First-principles data

formula, symmetry, case, theory, remark, result
CrAu2, I4/mmm, "+2.4% uniaxial strain along [001], other dimensions held", HSE06, -, density of states within about 0.4 eV of the Fermi level 0.268 states/eV per atom; largest spin moment on one atom 3.955 μB
GaInB₂As₄, P1, -, HSE06, -, calculated band gap 0.92 eV
Au₇Ge, Fm-3m, -, PET-OMAD-S (machine-learned potential), -, shear modulus (Hill average) 6.91 GPa; Young's modulus (Hill average) 20.42 GPa; elastic constant C11 151.9 GPa; elastic constant C12 145.8 GPa; elastic constant C44 11.93 GPa; Poisson's ratio (Hill average) 0.477
Ni₄TaZr₂Si₄, Imm2, -, SOGGA, doubtful: it includes the strain energy of another functional's geometry, formation energy -0.92 eV/atom